With harmonic transition-state theory on RPBE//rev-vdW-DF2, we obtain for the reaction Ru(CH2CHCHCH2)(PhEt)* → Ru(CH2CHCHCH)(PhEt)* + H* on Ru(10-15) precovered with 1.2 PhEt per nm² (1.69 nm² cell, PhEt: ethylbenzene) (remark: an adsorbate's ring lies on the surface, and has nearly left its metal; may be too fast, as any rise to the separated fragments isn't counted) a log₁₀ of the forward rate constant k$_{f}$ (s⁻¹) at 200 °C of 9.8, a log₁₀ of the forward rate constant k$_{f}$ (s⁻¹) at 300 °C of 10.3 and a log₁₀ of the forward rate constant k$_{f}$ (s⁻¹) at 400 °C of 10.7.